Computed values

Crystal & Symmetry & Method & Surface energy σ [J m⁻²] \\
\hline
C$_2$TeY$_2$(1 0 0) surface & No. 12 & r²SCAN & 0.68 \\